r2SCAN on r2SCAN+rVV10 geometries gives a Mo atom (in Cl2HMoOS; bonded to O, 2 Cl and S, and to O of the surface) of the adsorbed product of the step O-MoOCl3* + H2S → O-MoOCl2(SH)* + HCl (earlier: MoOCl4 binds at O-H and loses Cl as HCl) on α-cristobalite SiO2(101) with 4.9 single silanols per nm² (coverage 0.61 per nm²) (remark: the product may have lower forms) an initial-state Bader charge of Mo (no core hole) of 2.42 e.
ωB97M-V//ωB97X-D3(BJ) predicts that gaseous CH3CHCH2CH2CH2CH3 (remark: not checked against measurements; the ion is at best metastable) has an adiabatic electron affinity EA_ad of -0.13 eV.
harmonic transition-state theory on RPBE//rev-vdW-DF2 gives the reaction TiCpCl* → Ti(Cp)* + Cl* on Si-terminated C49-TiSi2(021) (axes a < c < b) (remark: the saddle has no imaginary mode on a rigid slab; the surface itself rearranges; the barrier may be far too high, as the path may not begin at the reactant's lowest pose) a log10 of the reverse rate constant in s⁻¹ at 300 °C, per site at unit coverages of 3.9.
optB88-vdW//rev-vdW-DF2 gives the reaction Ni(acac)2* → Ni(acac)* + acac* on Al/Ni-terminated NiAl(110) precovered with 12.2 Al per nm² (1.64 nm² cell, acac: acetylacetonate) (remark: the same calculation in rev-vdW-DF2 missed its lab check on clean surfaces' barriers; an adsorbed state may be short-lived; the barrier may be far too high, as the path may not begin at the reactant's lowest pose; the saddle has no imaginary mode on a rigid slab; the saddle is mainly another motion than the bond's breaking) a reaction barrier measured from the adsorbed reactant of 0.45 eV.
HSE06 ΔSCF on r2SCAN+rVV10 geometries gives a surface O atom (bonded to 3 Hf, and to W of the adsorbate; 1.1 Å below the adsorbate-free surface's top heavy atom) beside intact adsorbed WF6 on hydroxylated (1̄11) surface of monoclinic HfO₂ with 2.3 terminal and 2.3 bridging OH groups per nm² (0.76 nm⁻² coverage) (remark: its lab check passed, but had no case like this) an O 1s core-level binding energy (CLBE, from the surface's pre-adsorption vacuum level, aligned to one measured peak) of 536.12 eV and an O 1s CLS relative to the substrate component of 0.93 eV.
B2GP-PLYP-D3(BJ)//ωB97X-D3(BJ) gives the gas-phase ion-pair formation e⁻ + InH2(SMe) → InH(SMe)⁺ + H⁻ + e⁻ (remark: not checked against measurements) a 0 K thermochemical limit for the reaction of 9.04 eV.
PBE0-D3(BJ)//ωB97X-D3(BJ) gives the reaction MgCl(OH)(g) + e⁻ → MgCl⁻(g) + OH(g) (remark: not checked against measurements) a 0 K thermochemical limit for the reaction of 2.86 eV.
ωB97M-V//r2SCAN+rVV10 predicts that the reaction Al* + F* + Zn(C2H5)2(g) → Al(C2H5)* + ZnF(C2H5)(g) at a top Al atom (originally bonded to 4 F and 2 O) on a-AlOF (rebuilt surface, 1.39 nm² simulation cell) (remark: not checked against measurements; one site of one small amorphous model) has a ΔE of ligand uptake of 0.83 eV.
PBEsol on r2SCAN+rVV10 geometries gives a rutile TiO₂ supercell (12 formula units) containing 1 oxygen vacancy and 2 Nd substituting for Ti (minimum-energy configuration among those examined, no residual stress, sp. gr. P1, rutile parent-cell axes (a ≤ b)) (remark: not checked against measurements; the rutile cell is partly reconstructed; the rutile cell can't hold a distortion that may lower it) an average oxygen Born charge along a of -2.73 e, a bb component of the Born effective charge tensor averaged over O sites of -2.87 e and a ⟨Z*_cc⟩ of O of -2.90 e.
optB88-vdW//rev-vdW-DF2 gives *Ni(NO) → *Ni + *NO on Ni(111) (remark: the same calculation in rev-vdW-DF2 missed its lab check; a ligand is bound by another atom than usual) a reaction barrier measured from the adsorbed reactant of 0.18 eV.
CCSD(T) with measured sublimation enthalpies and rev-vdW-DF2's formation energy of the solid gives the reaction 2 Ru(chd)(CO)3(g) + 3 SiH2I2(g) → Ru2Si3(s) + 2 chd(g) + 6 CO(g) + 3 H2(g) + 3 I2(g) (chd: 1,3-cyclohexadiene) an enthalpy of reaction at 298 K of 4.21 eV.
ωB97M-V//ωB97X-D3(BJ) predicts that the gas-phase reaction e + TiF₄(NH₃) → NH₃⁺ + TiF₄ + 2e (remark: not checked against measurements) has a 0 K thermochemical limit for the reaction of 10.87 eV.
r2SCAN-D4//PBE0-D3(BJ) gives the gas-phase reaction P(vinyl)3 → PH(vinyl)2 + C2H2 (remark: not checked against measurements) a ΔH‡_298K for a single step of 271.3 kJ mol⁻¹.
PBEsol predicts that the S adatom on the (111) surface of copper (Fm3̄m) (fcc-hollow adsorption of S midway between close-packed steps (type B, triangular microfacet), 3-fold coordinated by terrace Cu, S–S spacing 7.6 Å in the step direction, unreconstructed vicinal (332) with 11.7 Å terraces) has a vertical distance above the unrelaxed terrace plane of 1.58 angstrom and a shortest sulfur-copper distance of 2.19 angstrom.
rev-vdW-DF2 gives CH₃CCHCCH₃ adsorbed on the Al/Rh-terminated RhAl(110) surface a minimum adsorbate–surface C–Rh distance of 2.02 angstrom and a length of the longest C-C bond within the adsorbed species of 1.50 angstrom.
B2GP-PLYP-D3(BJ)//ωB97X-D3(BJ) predicts that gaseous PbBr⁻ (triplet, anion of: lead monobromide) (remark: the singlet is spin-contaminated, so the true gap is probably about twice this) has a singlet–triplet electronic energy gap (E_S − E_T) of 0.23 eV.
r2SCAN+rVV10 gives the etch step (*Si)2(*SiH)SiH + I(g) → (*Si)2(*SiH)Si• + HI(g) (I• taking H) on Si(100)-(2×1):H with one H per dimer atom (1.18 nm² supercell) (remark: the saddle covers only part of the step; without the halogen atom's spin-orbit coupling) a zero-point energy difference, transition state minus isolated reactants of -0.03 eV.
PBE0-D3(BJ) predicts that the gas-phase reaction Hf(NH2)4 → Hf(NH2)3 + NH2 has a d(Hf-N) to the leaving ligand in the reactant of 2.033 angstrom, a cumulative Wiberg-Mayer bond order of the leaving ligand to the remaining fragment of 1.03, a compliance-based force constant of the bond that breaks of 305 N/m, a q_Bader(leaving ligand) in the reactant of -0.63 e and a bond snapping energy (electronic, unrelaxed fragments) of 462 kJ mol⁻¹.
a collision-limit estimate on CCSD(T)//PBE0-D3(BJ) predicts that the gas-phase reaction TeCl(SH) → TeCl + SH (remark: not checked against measurements; spin-orbit coupling is treated only roughly) has a log10 of the upper limit to the high-pressure-limit rate constant (s⁻¹) at 200 °C of -7.2, a log10 of the upper limit to the high-pressure-limit rate constant (s⁻¹) at 300 °C of -3.1 and a log10 of the upper limit to the high-pressure-limit rate constant (s⁻¹) at 400 °C of -0.2.
CCSD(T)//PBE0-D3(BJ) predicts that the gas-phase reaction Sn(tBu)(NMe2)3 + HF → Sn(tBu)F(NMe2)2 + HNMe2 (remark: not checked against measurements; the reactants first form a complex; the barrier from the reactants' complex may be much higher) has a one-step barrier height in enthalpy at 298 K with respect to the free reactants of -56.2 kJ mol⁻¹.
r2SCAN gives an O atom (bonded to 2 In and 2 Zn; 3.05 Å from the defect) at an O vacancy holding two H (charge +2; as one H on metal and a hydroxyl; the missing O was bonded to 2 In and 2 Zn; nearest metals Zn at 1.8 Å, In at 2.1 Å, In at 2.4 Å, Zn at 3.0 Å and Ga at 3.4 Å) in amorphous In-Ga-Zn-O (In:Ga:Zn = 1:1:2) (remark: such values missed their lab check; a learned potential made the glass) a C_Q (e²qQ/h) of ¹⁷O of -2.34 MHz and an electric-field-gradient (EFG) asymmetry η of 0.55.
ωB97M-V//ωB97X-D3(BJ) predicts that the gas-phase reaction Hf(CH3O)(MeCp)2(CH3) + cyclo[NHSiH2NHSiH2] → Hf(cyclo[NSiH2NHSiH2])(CH3O)(MeCp)2 + CH4 (second reactant: a molecular model of a silazane ring of two Si; surface modeled: silicon nitride) (remark: not checked against measurements; a structure keeps a stray imaginary mode) has an enthalpy of reaction at 298 K of -126.3 kJ mol⁻¹, a reaction Gibbs energy Δ_rG at 100 °C and 1 bar of -109.1 kJ mol⁻¹, a reaction Gibbs energy Δ_rG at 200 °C and 1 bar of -103.5 kJ mol⁻¹, a reaction Gibbs energy Δ_rG at 300 °C and 1 bar of -97.7 kJ mol⁻¹ and a reaction Gibbs energy Δ_rG at 400 °C and 1 bar of -91.7 kJ mol⁻¹.
r2SCAN-D4/SMD//B3LYP-D4 gives the aqueous cleavage of the Si-O bond of Si(OH)2(O⁻)-OSiH3 (a cluster model of SiO2 in an alkali) by water (helped by H3PO4) (3 further explicit waters, etchant at 1 mol/L, an alternative to the lowest path found, associative path) (remark: this method missed its lab check) a free energy of activation ΔG_act (25 °C, max. rise from reactants or any prior minimum) of 62.5 kJ mol⁻¹.
r2SCAN on r2SCAN+rVV10 geometries gives a surface Mo atom (bonded to 2 O and 10 Mo, and to O and C of the adsorbate; 0.9 Å below the adsorbate-free surface's top heavy atom) beside intact adsorbed CO2 on Mo(110)-(2×1) with 0.5 ML of O in threefold hollow sites (0.89 nm⁻² coverage) an initial-state Bader charge of Mo (no core hole) of 0.87 e and a q_Bader(Mo) with the core hole (hole charge included) of 0.41 e.